Computed values

vanadium molybdenum tantalum sulfide (VMo2TaS8) [Imm2], neutral S vacancy (Vac_S) (site 3 of 4), pure-element reservoirs, 24-atom supercell by rVV10 => energy of formation 3.21 eV